Computed values

Within r2SCAN+rVV10, the ligand transfer F* + GaCl3 → Cl* + GaFCl2, which hands Cl to a top Hf atom (originally bonded to 5 F and 3 O) on fluorinated monoclinic HfO2(-111), with 18.3 F per nm² (1.31 nm² cell) (remark: other bonds change too; the starting site has a lower form; the surface is metastable, as it has a lower form) is found to have a length of the new Cl-Hf bond in the product of 2.35 Å.